Calculated properties

Ca2Ga2Sn2O9 [Pbcn]
functional: DFT (r2SCAN)
bulk/shear modulus ratio: 2.14
speed of sound (longitudinal): 6.26 km s⁻¹
speed of sound (transverse waves): 3.36 km s⁻¹
average elastic wave velocity vm: 3.75 km s⁻¹
characteristic Debye temperature Θ: 479 K
κ_min: 1.3 W/m-K

VRhGe [Pnma]
functional: DFT (r2SCAN)
main component Vzz of the EFG tensor at V: 1.74 ×10²¹ V/m²
EFG asymmetry parameter η at the V site: 0.04
absolute value of eQV_zz/h at the vanadium nucleus: 2.18 MHz
frequency of the uppermost V NQR line: 0.467 MHz
main component Vzz of the EFG tensor at Rh: 0.56 ×10²¹ V/m²
EFG asymmetry parameter η at the Rh site: 0.24